{"compound": "unsupported (111) nanosheet comprising 6 cationic layers of orthorhombic Pca21-HfO2", "system": "polar axis c, with 1 × (OH⁻ added on the positive face and H⁺ added on the negative face), doped with 1 La for Hf and 1 interstitial H per 45 Å² cell, dopants in the middle layers", "method": "r2SCAN+rVV10", "remark": "not checked against measurements; sensitive to the arrangement of H; its sign can depend on which middle layer the dopants took", "change in vacuum-level discontinuity on dopant incorporation (surface with positive polarization charge minus surface with negative polarization charge) [eV]": -0.20}
{"compound": "free-standing (101) slab of tetragonal (P42/nmc) Hf0.5Zr0.5O2 with 6 cation layers", "system": "indexed on a 3.6 × 3.6 × 5.2 Å cell, Hf and Zr in alternate planes, with 2 H2O taken up on each face, doped with 2 N for O and 1 O vacancy per 45 Å² cell, dopants in the outermost cation layer at the face with the higher vacuum level before doping", "method": "r2SCAN on r2SCAN+rVV10 geometries", "remark": "not checked against measurements; sensitive to the arrangement of H", "vacuum-level step of the doped film minus that of the undoped film (each as the originally higher-level face minus the other) [eV]": -0.65}
{"compound": "a free-standing (001) film of 6 cation layers cut from polar orthorhombic (Pca21) ZrO2", "system": "polar axis c, 1×2 cell, with 2 × (OH⁻ added on the positive face and H⁺ added on the negative face), doped with 2 La for Zr and 1 O vacancy per 53 Å² cell, dopants in the middle layers", "method": "LDA on r2SCAN+rVV10 geometries", "remark": "not checked against measurements; the doped film is only metastable; includes a rearrangement of a face; sensitive to the arrangement of H; its sign can depend on which middle layer the dopants took", "change in vacuum-level discontinuity on dopant incorporation (surface with positive polarization charge minus surface with negative polarization charge) [eV]": -1.39}